Computed values

hybrid DFT (HSE06) predicts that substitutional Al on the Ga site neighboring substitutional F on the N site (Al_Ga–F_N) in wurtzite GaN (charge +1, spin 1/2, about Cs symmetry, nucleus: Ga with 4 N at 1.94 to 1.95 Å, 3.13 Å from the atom with the most spin, mean of 2 alike) (remark: this charge is never the stable one; the sign means little, as η is near 1) has a ⁶⁹Ga quadrupole coupling constant of -3.57 MHz and a nuclear quadrupole coupling asymmetry η of 0.93.